DFT results

r²SCAN ΔSCF on r²SCAN+rVV10 geometries predicts that a surface Ru atom (bonded to 2 H and 9 Ru; level with the adsorbate-free surface's top heavy atom) beside reacted ClF3 (split into ClF2 (on Ru) and F (on Ru)) on Ru(0001), with a full layer of H in fcc hollows (coverage 0.99 per nm²) (remark: its lab check passed, but had no case like this; other products may be lower) has a BE(Ru 3d5/2) relative to the Fermi edge with single-line experimental calibration of 279.71 eV, an EB(Ru 3d5/2) − EB(substrate Ru 3d5/2) of -0.28 eV, a Ru 3d5/2 CLS in the initial-state approximation, relative to the substrate peak of -0.22 eV and a Ru 3d5/2 final-state shift vs. the substrate line of -0.06 eV.

RPBE ΔSCF on r²SCAN+rVV10 geometries predicts that a surface Ru atom (bonded to 6 Al and 4 Ru, and to 2 C and Ru of the adsorbate; 0.2 Å above the adsorbate-free surface's top heavy atom) beside reacted Ru(EtCp)2 (split into C14H17Ru (on Al and Ru) and H (on Ru)) on clean (110) surface of RuAl (at a coverage of 1.00/nm²) (remark: its lab check passed, but had no case like this; its calibration, in a metal, may not carry over; other products may be lower) has a BE(Ru 3d5/2) relative to the Fermi edge with single-line experimental calibration of 279.17 eV.